Task: estimate the PBEsol+DMFT result for a neutral Sb vacancy (site 1 of 2) in hexagonal Mn₄SnSb₃ (P6̄m2) (32-atom simulation cell).
Answer: largest long-lived d-shell local moment in the paramagnetic state 3.267 Bohr magnetons and maximum instantaneous local moment of a d shell 3.453 Bohr magnetons

Q: What does LAK give for Y-site Ba in orthorhombic YScO₃ (yttrium scandate) (Imma) (doped with 25% barium)?
A: The total magnetic moment per cell is 1 Bohr magnetons and the largest atomic spin magnetic moment is 0.572 Bohr magnetons.

Q: What does PBEsol give for a neutral Ni vacancy (next to 2 Hf, 9 Ni and 1 P) in HfNi11P (C2/m) (26-atom cell, from the pure elements)?
A: The energy of formation is 1.31 eV.

Q: What does optB88-vdW give for a neutral S vacancy (site 3 of 4) in PbSnS2 (C2/m) (48-atom cell, from the pure elements) (remark: doubtful: it includes the strain energy of another functional's geometry)?
A: The energy of formation is 2.54 eV.

Q: What does MS2 give for a neutral Ru vacancy in Zr4RuPd (P4/mmm) (24-atom cell, from the pure elements) (remark: doubtful: it includes the strain energy of another functional's geometry)?
A: The energy of formation is 2.05 eV.

Task: estimate the LDA result for tetragonal Mg₂PbSiP₄ (I4̄).
Answer: E_form -0.27 eV atom⁻¹

Task: estimate the r2SCAN result for a neutral F vacancy (site 1 of 2) in orthorhombic NaNiF₃ (sodium nickel fluoride) (Cmcm) (30-atom cell, chemical potentials of the pure elements) (remark: not the ground state).
Answer: energy of formation 5.32 eV

Task: estimate the PBEsol result for Ti₂CdC MAX phase.
Answer: DOS within ~0.4 eV of E_F 0.677 states/eV per atom

Q: What does HISS+SOC give for a thin (100)-oriented layer of TaV₅C₄ (thickness ≈ 12 Å, indices referred to the ordered cell, Nb substituted for the outermost V)?
A: The DOS within ~0.2 eV of E_F is 0.308 states/eV per atom.

Q: What does PET-OMat-S (machine-learned potential) give for orthorhombic Zr₃NbN₃(001) (Cmcm) (thickness t = 9.2 Å)?
A: The surface energy per unit area is 1.43 J/m².

Task: estimate the HSE06 result for a neutral Se-on-Sb antisite defect in a sheet of Bi₄Sb₂SeTe₈ (30-atom simulation cell).
Answer: calculated widest band gap in the vicinity of the Fermi level 0.485 eV and calculated highest occupied to lowest unoccupied eigenvalue gap 0.000 eV

Q: What does PBEsol give for Pt substituting for Si in A15 Mo3Si (Pm-3n) (1 in 8)?
A: The ΔE_sub is 0.91 eV.